We ran r²SCAN on an O atom (bonded to 3 In; to 3 In and 1 Ga without the defect; 3.06 Å from the defect) at an O vacancy (charge +2; the missing O was bonded to 1 In, 1 Ga and 1 Zn; nearest metals Ga at 2.3 Å, In at 2.5 Å, Zn at 2.7 Å, Ga at 2.7 Å and Ga at 3.2 Å) in a-InGaZnO₄ (remark: not checked against measurements; a learned potential made the glass; without the cell's charged background, about 0.2 eV higher per unit of positive charge; with the core hole its sign may differ) and found that its O 1s binding energy shift without final-state effects, relative to the O average in the defect-free film is 0.03 eV and its ΔEB(O 1s, initial state) with respect to the same site in the defect-free cell is 0.04 eV.